Task: estimate the SevenNet-0 (machine-learned potential) result for a neutral Cd antisite on the Mg site in Cd2Mg2S3Se in Cmmm (pure-element reservoirs, 32-atom supercell).
Answer: E_f 1.65 eV

Task: estimate the r2SCAN-L result for a neutral Ca antisite on the Cu site in Cu2CaSrP2 in P-3m1 (pure-element reservoirs, 24-atom supercell) (remark: doubtful: it includes the strain energy of another functional's geometry).
Answer: E_f 1.74 eV

Q: What does DFT (PBEsol) give for a neutral Ba-on-Ca antisite in Ba2SrCa in F-43m (32-atom cell, from the pure elements)?
A: The E_f is 0.00 eV.

Q: What does MACE-MPA-0 (machine-learned potential) give for a neutral O-site vacancy (3-fold site) in NaC2O2 in P21/c (pure-element reservoirs, 40-atom supercell)?
A: The E_f is 4.38 eV.

Task: estimate the AM05 result for a neutral Si vacancy (next to 4 Si, 2 Ta and 2 Ti) in ZrTiTa2Si8 in Amm2 (36-atom cell, from the pure elements) (remark: doubtful: it includes the strain energy of another functional's geometry).
Answer: E_f 0.97 eV

Task: estimate the vdW-DF3-opt1 result for a neutral In-site vacancy (site 2 of 7) in In7P2Sb5 in P1 (pure-element reservoirs, 28-atom supercell) (remark: doubtful: it includes the strain energy of another functional's geometry).
Answer: E_f 2.37 eV

Q: What does optB88-vdW give for a neutral Sb-site vacancy (site 2 of 3) in Sn2Ba2Sb3 in P-1 (pure-element reservoirs, 28-atom supercell) (remark: doubtful: it includes the strain energy of another functional's geometry)?
A: The E_f is -0.10 eV.

Task: estimate the DFT (PBEsol) result for a neutral Mn vacancy (8-fold site) in Mn3Al4 in I4/mmm (35-atom cell, Al-rich).
Answer: E_f 0.38 eV

Task: estimate the r2SCAN meta-GGA result for a neutral As-site vacancy in CdSiAs2 in P-4m2 (pure-element reservoirs, 32-atom supercell).
Answer: E_f 1.22 eV

Task: estimate the WC result for a neutral O-site vacancy in La2MgGeO6 in R-3 (pure-element reservoirs, 30-atom supercell) (remark: doubtful: it includes the strain energy of another functional's geometry).
Answer: E_f 5.22 eV

Q: What does HSE06 hybrid DFT give for a neutral H-site vacancy in a sheet of LiH2N (pure-element reservoirs, 48-atom supercell) (remark: doubtful: it includes the strain energy of another functional's geometry)?
A: The E_f is 2.42 eV.

Task: estimate the mBEEF result for a neutral W-site vacancy (14-fold site) in W6Ta5Hf in C2/m (pure-element reservoirs, 24-atom supercell) (remark: doubtful: it includes the strain energy of another functional's geometry).
Answer: E_f 2.94 eV

Task: estimate the HSE06 hybrid DFT result for a neutral Si-site vacancy in CoSrSi in P4/nmm (pure-element reservoirs, 24-atom supercell) (remark: doubtful: it includes the strain energy of another functional's geometry).
Answer: E_f 3.62 eV

Q: What does DFT-LDA give for a neutral Ga-site vacancy in GaCoRuZr in F-43m (pure-element reservoirs, 32-atom supercell) (remark: doubtful: it includes the strain energy of another functional's geometry)?
A: The E_f is 4.66 eV.

Q: What does DFT (PBEsol) give for a neutral N antisite on the B site in CsBC4N4 in I41/a (pure-element reservoirs, 40-atom supercell)?
A: The E_f is 2.34 eV.

Q: What does MACE-MPA-0 (machine-learned potential) give for a neutral Mn vacancy in MnWN2 in P63/mmc (32-atom cell, from the pure elements)?
A: The E_f is 0.11 eV.

Q: What does HSE06 hybrid DFT give for a neutral S antisite on the Se site (site 5 of 5) in Zn5CdSSe5 in Cm (pure-element reservoirs, 36-atom supercell)?
A: The E_f is -0.09 eV.

Task: estimate the r2SCAN+SOC result for a neutral Rh antisite on the Y site in ZnRhY in P31m (pure-element reservoirs, 27-atom supercell) (remark: doubtful: it includes the strain energy of another functional's geometry).
Answer: E_f 2.47 eV

Task: estimate the r2SCAN+D3(BJ) result for a neutral N-site vacancy (site 5 of 6) in Al5GaN6 in Amm2 (pure-element reservoirs, 48-atom supercell) (remark: doubtful: it includes the strain energy of another functional's geometry).
Answer: E_f 6.06 eV

Q: What does rVV10 give for the neutral Nb self-interstitial in W3NbS3Se5 in Pm (pure-element reservoirs, 24-atom supercell) (remark: doubtful: the cells may differ in a second way, such as a distortion that only some of them made, so their differences needn't come from the stated change)?
A: The E_f is 1.32 eV.

Task: estimate the SCAN+rVV10 result for a neutral Sb antisite on the Sn site in Sn4Sr3Sb in I4/mcm (pure-element reservoirs, 32-atom supercell) (remark: doubtful: it includes the strain energy of another functional's geometry).
Answer: E_f -0.21 eV

Task: estimate the r2SCAN meta-GGA result for a neutral Se-site vacancy (2-fold site) in Al5As3Se3 in Pm (pure-element reservoirs, 33-atom supercell).
Answer: E_f 2.73 eV

Task: estimate the r2SCAN+SOC result for a neutral Sn antisite on the Au site (5-fold site) in Sn4Au3Ba2Ge in P-4m2 (pure-element reservoirs, 30-atom supercell) (remark: doubtful: it includes the strain energy of another functional's geometry).
Answer: E_f 0.89 eV

Q: What does r2SCAN meta-GGA give for a neutral N-site vacancy (site 3 of 8) in AlGa6InN8 in P3m1 (pure-element reservoirs, 48-atom supercell)?
A: The E_f is 4.10 eV.

Q: What does DFT-LDA give for a neutral Sn-site vacancy (site 2 of 4) in Sn4Ge2STe5 in P3m1 (pure-element reservoirs, 36-atom supercell) (remark: doubtful: it includes the strain energy of another functional's geometry)?
A: The E_f is 1.25 eV.

Q: What does vdW-DF3-opt2 give for a neutral Sb antisite on the Ga site in Al5GaAs3Sb3 in Pm (pure-element reservoirs, 48-atom supercell) (remark: doubtful: it includes the strain energy of another functional's geometry)?
A: The E_f is 1.84 eV.

Task: estimate the DFT-LDA result for a neutral Se-site vacancy (site 8 of 8) in Sn2TiZrSe8 in P3m1 (pure-element reservoirs, 48-atom supercell) (remark: doubtful: it includes the strain energy of another functional's geometry).
Answer: E_f 3.28 eV

Q: What does r2SCAN meta-GGA give for a neutral Rb-site vacancy (next to 4 As, 2 Cs, 4 Cu and 5 Rb) in Cu2Rb3CsAs2 in Pm (pure-element reservoirs, 32-atom supercell)?
A: The E_f is 1.05 eV.

Task: estimate the r2SCAN+SOC result for a neutral Y-on-Rh antisite (site 2 of 3) in Y4Rh3Bi8 in P-4m2 (30-atom cell, from the pure elements) (remark: doubtful: it includes the strain energy of another functional's geometry).
Answer: E_f 0.53 eV

Task: estimate the HSE06 hybrid DFT result for a neutral Sr antisite on the Sn site (site 3 of 3) in Sn6Nb6Sr in P6/mmm (pure-element reservoirs, 26-atom supercell) (remark: doubtful: it includes the strain energy of another functional's geometry).
Answer: E_f 1.46 eV

Q: What does r2SCAN meta-GGA give for a neutral Si-site vacancy (8-fold site) in ordered Ru2Ge1.5Si1.5 in C2 (pure-element reservoirs, 40-atom supercell)?
A: The E_f is 3.58 eV.

Task: estimate the HSE06 hybrid DFT result for a neutral Ga antisite on the In site (site 2 of 3) in ordered In0.75Ga0.25As in P3m1 (pure-element reservoirs, 32-atom supercell) (remark: doubtful: it includes the strain energy of another functional's geometry).
Answer: E_f -0.13 eV